Computed values

SrCoZn2Ga (P4/mmm)
functional: DFT-r2SCAN
volume: 19.8 Å³ per atom

Y2Sc3 (R-3m)
functional: DFT-r2SCAN
permittivity at 633 nm (ε1): -1.8
permittivity at 633 nm (ε2): 14